Computed values

At the PET-OMAD-S (machine-learned potential) level, a lead substitutional on titanium (next to 1 C and 5 N) in Hf2Ti6CN7 (I4/mmm) (on 1 of 12 sublattice sites) shows an energy of substitution of 8.25 eV.

According to DFT-PBE, a substitutional zinc atom in fcc palladium (on 1 of 27 sublattice sites) (remark: doubtful: it includes the strain energy of another functional's geometry) has an energy of substitution of -1.49 eV.

At the r²SCAN+rVV10 level, a substitutional magnesium atom in hcp elemental cadmium ((0001)-oriented, in-plane biaxial strain of +2%, 1 of 36 sites doped) (remark: doubtful: it includes the strain energy of another functional's geometry) shows an energy of substitution of -0.27 eV.

According to vdW-DF-cx, an oxygen substitutional on nitrogen (next to 3 Al and 1 Sc) in ScGaAl2N4 (Pm) (+3% biaxial strain in the (010) plane ({11-20} of the parent hexagonal lattice), 1 in 16 substituted) (remark: doubtful: it includes the strain energy of another functional's geometry) has an energy of substitution of -0.56 eV.